First-principles data

1. α-cristobalite SiO2(101) with 4.9 single silanols per nm², band of the symmetric C-H stretch of CH3 bonded to Si (3 modes per cell) at the reacting site before the step O-SiMe3* + AlMe3 → O-AlMe2* + SiMe4 (earlier: SiMe3(NMe2) binds at O-H and loses NMe2 as HNMe2), 1.6 nm² cell: PBEsol (remark: such values missed their lab check in r2SCAN+rVV10) harmonic band position averaged over modes with intensities as weights 2945 cm^-1
2. β-Si<sub>3</sub>N<sub>4</sub>(0001) covered with NH<sub>2</sub> (6.0 nm⁻²) and NH (6.0 nm⁻²), band of the bend of CH bonded to two C and Ru (mixed with the C-C stretch of CH bonded to two C and Ru; the highest in wavenumber of 4 such; one mode per cell) at the reacting site after the step N-H* + Ru(EtCp)(dmpd) → N-Ru(EtCp)* + Hdmpd (dmpd = 2,4-dimethylpentadienyl), 1.5 nm² cell: rev-vdW-DF2 (remark: such values missed their lab check in r2SCAN+rVV10; the product may have lower forms) harmonic normal-mode frequency 1378 cm^-1
3. clean Al(111), band of the symmetric Al-Mo stretch of Mo bonded to four Al, two Cl and O (mixed with the motion of the slab's own bonds; Mo-Cl stretch of Cl bonded to Mo; one mode per cell) at the reacting site after the step MoO2Cl2 → MoOCl2* + O*, 1.1 nm² cell: PBEsol (remark: such values missed their lab check in r2SCAN+rVV10; the product may have lower forms; less sure, as it couples to atoms that were held) harmonic normal-mode frequency 343 cm^-1
4. aminated monoclinic HfO<sub>2</sub>(001) with 3.8 bridging NH<sub>2</sub> and 3.8 bridging OH per nm², band of the bend of OH bonded to two Hf (the higher in wavenumber of 2 such; one mode per cell) at the reacting site after the step N-H* + SiMe3(NMe2) → N-SiMe3* + HNMe2, 1.1 nm² cell: rev-vdW-DF2 (remark: such values missed their lab check in r2SCAN+rVV10; the product may have lower forms) harmonic normal-mode frequency 1212 cm^-1
5. bare InAs(110), band of the rock of CH3 bonded to Si (mixed with the antisymmetric Si-C stretch of CH3 bonded to Si; the 3rd highest in wavenumber of 3 such; 2 modes per cell) at the reacting site after the step SiMe3(NMe2) → SiMe3* + NMe2*, 1.6 nm² cell: r²SCAN+rVV10 (remark: the product may have lower forms) harmonic band position averaged over modes with intensities as weights 699 cm^-1, harmonic vibrational frequency upon H-to-D isotopic substitution 535 cm^-1
6. bare silicon (001) surface with a 2×1 reconstruction, band of the wag of AsH2 bonded to Si (one mode per cell) at the reacting site after the step AsH3(g) → AsH2* + H* (at the two atoms of one dimer (bare Si and bare Sn)), 2.4 nm² cell: rev-vdW-DF2 (remark: the product may have lower forms) harmonic normal-mode frequency 580 cm^-1
7. clean Ir(111), gain peak (mostly the bend of CH bonded to two C, Ir and Ru) in the infrared difference spectrum (after less before, reacting groups only, field normal to the surface, 20 cm-1 line width) of the step Ru(EtCp)2 → C14H17Ru* + H* (Ru(EtCp)2 dissociates at a C-H bond of an ethyl's CH3), 1.0 nm² cell: r²SCAN+rVV10 (remark: such values missed their lab check in r2SCAN+rVV10; the product may have lower forms) harmonic normal-mode frequency 1165 cm^-1
8. theta-alumina, defect pair of hydrogen at an interstitial site and a substitutional hafnium impurity at the aluminum site (H<sub>i</sub>–Hf<sub>Al</sub>), charge -1, Cs symmetry, local vibrational mode: the 3rd highest of 3: HSE06 at r²SCAN's lattice harmonic mode frequency ω (100-site supercell, Brillouin zone sampled at one point) 1314 cm^-1
9. bare Ru(0001), band of the antisymmetric Ru-N stretch of NH2 bonded to two Ru (2 modes per cell) at the reacting site after the step N2H4 → NH2* + NH2* (N2H4 dissociates at its N-N bond), 1.0 nm² cell: PBEsol (remark: such values missed their lab check in r2SCAN+rVV10; the product may have lower forms) harmonic band position averaged over modes with intensities as weights 341 cm^-1
10. clean β-Ga<sub>2</sub>O<sub>3</sub>(010) slab, band of the symmetric C-H stretch of CH3 bonded to Si (3 modes per cell) at the reacting site after the step SiMe3(NMe2) → SiMe3* + NMe2*, 1.4 nm² cell: r²SCAN+rVV10 (remark: such values missed their lab check in r2SCAN+rVV10; the product may have lower forms) harmonic band position averaged over modes with intensities as weights 2969 cm^-1, Morse estimate of the anharmonic vibrational wave number 2839 cm^-1, harmonic vibrational frequency upon H-to-D isotopic substitution 2140 cm^-1
11. 4H-silicon carbide, defect pair of a substitutional oxygen impurity at the carbon site and a substitutional nitrogen impurity at the carbon site (OC–NC), 4H polytype, charge -1, C1 symmetry, local vibrational mode: the 2nd highest of 2, in a phonon gap: PBEsol at r²SCAN's lattice (remark: its lab check passed, but had no case like this) mode frequency (harmonic) 644 cm^-1
12. clean W(110), band of the bend of NH bonded to C and two W (mixed with the bend of CH bonded to two C and W; the higher in wavenumber of 2 such; 2 modes per cell) at the reacting site after the step aniline → NHPh* + H* (aniline dissociates at a bond to H), 1.1 nm² cell: PBEsol (remark: such values missed their lab check in r2SCAN+rVV10; the product may have lower forms) harmonic band position averaged over modes with intensities as weights 1163 cm^-1